RPBE//r2SCAN+rVV10 gives the etch step F2(g) → F (on a further Si and a further Si) + F (on the site's neighbour Si), with the surface's Si-Si parted (the first reaction of F2 near the C-Si back bond of (*Si)2(*SiF)CF; C in place of the reacting Si atom) on Si(100)-(2×1), with one F on each dimer atom (1.18 nm² cell) (remark: not checked against measurements) an initial-state adsorption energy Ead (negative for binding) of 0.26 eV and an energy change on forming the product from the separated reactants of -5.08 eV.

HSE06-D3(BJ)//r2SCAN+rVV10 predicts that the etch step (*O)2SiF2 + CF4(g) → (*O)SiF3 + *OCF3 (CF4 breaking the Si-O back bond; once the site has reacted with 1 HF) on (101) surface of α-cristobalite SiO2 with a single-silanol density of 4.9 nm⁻² (1.63 nm² cell) (remark: not checked against measurements) has an initial-state adsorption energy Ead (negative for binding) of -0.15 eV, an energy change on forming the product from the separated reactants of 0.40 eV and a reaction energy from separated reactants to product at the most favorable site found of 0.25 eV.

rev-vdW-DF2//r2SCAN+rVV10 predicts that the etch step (*GeH)(*Si)2Si(OH) + H2O(g) → (*Si)2Si(OH)2 + *GeH2 (H2O breaking the Si-Ge dimer bond) on dimerized Si0.5Ge0.5(100)-(2×1) with all dimer atoms singly capped by hydrogen (at the Si that starts bonded to O at 1.66, Si at 2.35, Si at 2.36 and Ge at 2.47 Å, whose 2.47 Å bond breaks, 1.22 nm² cell) (remark: not checked against measurements; one random arrangement of the alloy) has an initial-state adsorption energy Ead (negative for binding) of -0.41 eV and an energy change on forming the product from the separated reactants of -0.89 eV.

r2SCAN+rVV10 predicts that the reaction SiH4(g) + H* → SiH3* + H2(g) (exchange with a surface group; the molecule's Si atom gives one of its own H atoms to the leaving group, and takes the surface's) at a surface Ge atom on hydrogen-terminated Ge(111) surface (1.25 nm² cell) (remark: not checked against measurements) has a pre-reaction adsorption energy, negative when bound of -0.13 eV, a reaction energy from separated reactants to separated products of -0.30 eV, a reaction energy to the adsorbed product state, referenced to the separated reactants, before desorption of -0.32 eV and an energy required to desorb the gaseous product of 0.02 eV.

r2SCAN+rVV10 gives the etch step (*C)3SiH + H2O(g) → (*C)3Si(OH) + H2(g) (H2O replacing H) on 4H-SiC(0001) with a single hydrogen atom chemisorbed on each first-layer Si atom (0.98 nm² cell) (remark: not checked against measurements; on the hexagonally stacked one of this polytype's two terraces) an initial-state adsorption energy Ead (negative for binding) of -0.10 eV, a reaction energy from separated reactants to separated products of -0.97 eV, an E(adsorbed products) − E(separated reactants) of -1.01 eV and an E_des of the gaseous product of 0.04 eV.

rev-vdW-DF2//r2SCAN+rVV10 predicts that the etch step (*N)2(*NH)Si(OH) + HF(g) → (*N)2SiF(OH)···*NH2 (HF adding across the Si-N back bond (to *NH), with a neighbouring group of the surface as the proton's relay) on β-Si3N4(0001) surface with 6.0 OH groups and 6.0 NH groups per nm² (1.50 nm² cell) (remark: not checked against measurements; the surface is metastable, as it has a lower form) has an initial-state adsorption energy Ead (negative for binding) of -0.51 eV, an energy change on forming the product from the separated reactants of 0.39 eV and a reaction energy from separated reactants to product at the most favorable site found of 0.36 eV.